{"formula": "α-Al2O3", "sg": "R-3c", "case": "P on O's site, charge -1, no free-carrier scattering, 1e20 defects/cm³, averaged over directions", "xc": "r2SCAN + T-matrix and Boltzmann transport", "remark": "this method missed its lab check on dopants that give free carriers; the defect's scattering is probably a little low", "relative decrease in lattice thermal conductivity κL at room temperature [%]": 26, "defect-induced thermal resistivity at room temperature [m K/kW]": 9.1}
{"formula": "B1 MgO", "case": "fluorine-for-oxygen substitution, q = +1, defect density 1×10²⁰ cm⁻³, without phonon-carrier scattering", "xc": "PBEsol (partly with r2SCAN force constants) + T-matrix and Boltzmann transport", "remark": "the same calculation in r2SCAN missed its lab check on dopants that give free carriers; the defect's scattering is probably a little low", "relative decrease in lattice thermal conductivity κL at room temperature [%]": 9.2, "defect-induced thermal resistivity at room temperature [m K/kW]": 1.9}